DFT results

PBE0-D3(BJ)/SMD//B3LYP-D4 predicts that the aqueous cleavage of the Si-O bond of Si(CH3)3-OSiH3 (a cluster model of a low-k organosilicate) by HF with acetic acid (3 extra explicit H2O, [preassociated etchant] = 1 M, direct route, no adduct) (remark: this method missed its lab check) has a complexation free energy at 25 °C (reactant complex minus separated reactants) of 21.3 kJ/mol. PBE0-D3(BJ)//ωB97X-D3(BJ) predicts that the gas-phase abstraction NbH3Cp2 + CH3 → NbH2Cp2 + CH4 (remark: the same calculation in ωB97M-V missed its lab check on transition metals' reaction enthalpies) has a heat of reaction ΔH at 298 K of -179.6 kJ/mol. HSE06 predicts that a Zr_Mg center in MgAl₂O₄ spinel (space group #227) has a nearest-neighbour distance dNN of Zr (neighbour: O), charge +2 of 1.94 Å, a zirconium displacement from the lattice site in the +2 charge state of 0.00 Å, a nearest-neighbour distance dNN of Zr (neighbour: O), charge +1 of 2.02 Å, a zirconium displacement from the lattice site in the +1 charge state of 0.04 Å, a nearest-neighbour distance dNN of Zr (neighbour: O), charge 0 of 2.05 Å and a zirconium displacement from the lattice site in the 0 charge state of 0.16 Å. r2SCAN on HSE06 geometries gives the Oᵢ–Oᵢ center in cubic Y₂O₃ (space group #206) (charge +1, spin 1/2, about C1 symmetry, nucleus: O with 1 O at 1.32 Å and 2 Y at 2.30 to 2.32 Å, part of the defect and with the most spin) a ¹⁷O nuclear quadrupole coupling e²Qq/h of 14.4 MHz and a Voronoi atomic spin population ρ of 0.497 electrons. r2SCAN+rVV10 with HSE06 band edges gives a Bᵢ center in zinc-blende CdTe (space group #216) (best-case growth conditions for incorporation, μ_B = 0 eV with the elemental standard state as zero) (remark: a lower state may be missing; not checked against measurements) an E_f(q = +3, EF = E_VBM) of 2.13 eV, an E_f(q = +2, EF = E_VBM) of 2.77 eV, an E_f(q = +1, EF = E_VBM) of 2.85 eV, an E_f(q = 0, EF = E_VBM) of 4.37 eV, an E_f(q = -1, EF = E_VBM) of 5.91 eV and a midgap formation energy of 3.63 eV. r2SCAN+rVV10 predicts that a P_Sb center in stibnite Sb₂S₃ (space group #62) (substitutional on Wyckoff letter c (multiplicity 4), sulfur coordination number 6, mean neighbour distance 2.84 Å) has a nearest-neighbour distance dNN of P (neighbour: S), charge +2 of 1.98 Å, a phosphorus displacement from the lattice site in the +2 charge state of 1.75 Å, a nearest-neighbour distance dNN of P (neighbour: S), charge 0 of 2.16 Å, a phosphorus displacement from the lattice site in the 0 charge state of 0.42 Å, a nearest-neighbour distance dNN of P (neighbour: S), charge -2 of 2.14 Å and a phosphorus displacement from the lattice site in the -2 charge state of 1.23 Å. PBEsol predicts that a single Zr adatom on monolayer MoTe2 (remark: the same calculation in r2SCAN+rVV10 missed its lab check on barriers; a closer site of lower spin may have been missed) has an Ed (hopping, easiest direction) of 0.533 eV. PBEsol on r2SCAN geometries gives interstitial vanadium diffusion in MoSi₂ (space group #139) (remark: not checked against measurements) an Em in the (001) plane of 0.69 eV and an Em (3D) of 1.95 eV. r2SCAN+rVV10 predicts that the reaction Al-O + H2 → Al-H + H-O of one molecule with one Al-O bond in glassy Al₃O₃N (one representative 1.79 Å bond, attacked Al coordinated by 2 O and 2 N, leaving O by 3 Al at 119° and 139° to that bond) (remark: a learned potential made the glass; other bonds change too; rough, as the saddle's unstable mode wasn't resolved; the attacked bond doesn't fully break) has a ΔZPE‡ relative to the separated gas molecule and glass host of 0.21 eV. r2SCAN+rVV10 with HSE06 band edges predicts that a Gd_In center in ordered In₀.₇₅Al₀.₂₅As (space group #215) (ordered alloy, under the most favorable growth conditions for the defect, Δμ_Gd = -2.92 eV and Δμ_In = 0 eV relative to the elemental phases) (remark: the defect may not keep this charge in a larger cell; the guest's 4f shell is frozen; not checked against measurements) has an E_f(q = +1, EF = E_VBM) of 2.32 eV. RPBE//r2SCAN+rVV10 predicts that the ligand transfer F* + SiF2Cl2 → Cl* + SiF3Cl, which hands Cl to a top Si atom (originally bonded to 3 O and 1 F) on α-cristobalite SiO₂(101) with 4.9 F atoms per nm² (surface unit cell of 1.63 nm²) (remark: r2SCAN+rVV10 missed its lab check on barriers) has an Ea from the adsorbed state of 2.23 eV, an apparent activation barrier relative to the separated reactants of 2.43 eV, an ETS − E_products(ads) of 2.24 eV and a highest overall barrier between any state and a later state, with the desorption step counted of 2.43 eV. PBE0-D3(BJ)/SMD//B3LYP-D4 with 12 explicit outer waters gives the formation of neutral [Mn(SO₄)(H₂O)₅] and H⁺ from the [Mn(HSO₄)(H₂O)₅]⁺ cation in water (ligand, in any protonation state: sulfate) (remark: the same calculation in ωB97M-V/SMD missed its lab check; the method's mean absolute error on like measurements is 2.2 log units) a −log Ka at 25 °C of -0.5.